Simulation summary

- zircon-type terbium(III) arsenate, temp. 600 K: r²SCAN lattice thermal conductivity within one 100 nm grain (a) 3.8 W/(m K), lattice thermal conductivity within one 100 nm grain (b) 3.8 W/(m K), lattice thermal conductivity within one 100 nm grain (c) 4.7 W/(m K)